When an ordered monolayer of the phosphonic acid C12H11O3P (R-PO(OH)2 → RPO3H* + H*, R = biphenyl-4-yl, H* on a surface anion) on bare rutile TiO₂(110) is calculated with rev-vdW-DF2 (remark: this kind of calculation missed its lab check; sensitive to the slab's thickness; at one density or more, not every molecule is bonded to the surface; at one density or more, protons moved, so the layer isn't quite the equation's product), the packing density with the lowest energy per molecule (out of 2.61, 3.49 and 5.23) is 2.61 molecules/nm².
We ran BEEF-vdW on rev-vdW-DF2 geometries on an ordered monolayer of the alkyne C14H26 (R-C≡CH → RCC* + ½ H2, R = dodecyl) on clean NiAl(110) surface (remark: this kind of calculation missed its lab check) and found that its packing density with the lowest energy per molecule (out of 3.46 and 4.33) is 4.33 molecules/nm².
We ran rev-vdW-DF2 on an ordered monolayer of the alcohol C10H5F17O (R-OH → RO* + H*, R = 1H,1H,2H,2H-perfluorodecyl, H* on a surface anion) on unpassivated (101̄0) face of wurtzite ZnO (remark: this kind of calculation missed its lab check; at one density or more, protons moved, so the layer isn't quite the equation's product) and found that its packing density with the lowest energy per molecule (out of 1.99, 2.39 and 2.98) is 1.99 molecules/nm².
When an ordered monolayer of the alkene C20H40 (C-H* + R-CH=CH2 → C-CH2CH2R*, R = octadecyl) on diamond(111), with one H on each top C atom is calculated with r2SCAN+rVV10 on rev-vdW-DF2 geometries (remark: this kind of calculation missed its lab check), the packing density with the lowest energy per molecule (out of 3.65, 4.56 and 5.21) is 4.56 molecules/nm².